DFT results

formula  space group  case  functional  result
NaYIn2Br6  R3, no. 146  -  SevenNet-0 (machine-learned potential)  compression modulus 18 GPa
Li2IBr  I-42d, no. 122  -  vdW-DF-cx  average volume per atom 29.6 Å3/atom
Cu3AsSe4  I-42m  +3% shear strain between [110] and [001]  HSE06  elastic strain energy 2.362 meV/atom; shear stress component 1.166 GPa
Zn3WN4  I-42m, no. 121  -1% equibiaxial strain in (100)  PET-OMat-S (machine-learned potential)  elastic strain energy 1.457 meV/atom; average in-plane normal stress (+ tensile, − compressive) -1.850 GPa